ordered Hf0.5Zr0.5Al2 [F-43m]; PBEsol + SOC; plasma energy 1.5 eV; root mean square Fermi speed 0.27 ×10⁶ m/s; coupling weighted logarithmic mean phonon energy 20 meV; coupling weighted root mean square phonon energy 24 meV; lambda times mean square phonon energy 48 meV²; phonon energy below which half of lambda lies 19 meV
Ge5Te6 [R-3m]; r²SCAN; plasma energy 3.1 eV; root mean square Fermi speed 0.41 ×10⁶ m/s; coupling weighted logarithmic mean phonon energy 7.3 meV; coupling weighted root mean square phonon energy 9.9 meV; lambda times mean square phonon energy 86 meV²; phonon energy below which half of lambda lies 8.2 meV
SrAg [Pnma]; r²SCAN; plasma energy 3.5 eV; root mean square Fermi speed 0.52 ×10⁶ m/s; coupling weighted logarithmic mean phonon energy 8.5 meV; coupling weighted root mean square phonon energy 9.9 meV; lambda times mean square phonon energy 20 meV²; phonon energy below which half of lambda lies 9.3 meV
YB [R-3m]; r²SCAN; plasma energy (a) 4.5 eV; plasma energy (c) 3.3 eV
Pd3Te2 [R32]; r²SCAN; plasma energy (a) 3.7 eV; plasma energy (c) 3.8 eV
Co5Ni [P-62m]; GGA-PBEsol; plasma energy (carriers by spin, majority) 4.7 eV; states at Fermi level (carriers by spin, majority) 0.15 per eV per atom; electron phonon coupling lambda (carriers by spin, majority) 0.061; transport electron phonon coupling (carriers by spin, majority) 0.058; plasma energy (carriers by spin, minority) 3.0 eV; states at Fermi level (carriers by spin, minority) 0.78 per eV per atom
Mg17Al12 [I-43m]; r²SCAN; plasma energy 4.6 eV; root mean square Fermi speed 0.70 ×10⁶ m/s; states of both spins at Fermi level 0.33 per eV per atom; electron phonon coupling lambda 0.30; transport electron phonon coupling 0.29; phonon energy below which half of the transport coupling lies 24 meV
NiIr8 [I4/mmm]; PBEsol + SOC; plasma energy 5.3 eV; root mean square Fermi speed 0.37 ×10⁶ m/s; states of both spins at Fermi level 1.10 per eV per atom; electron phonon coupling lambda 0.44; transport electron phonon coupling 0.45; phonon energy below which half of the transport coupling lies 18 meV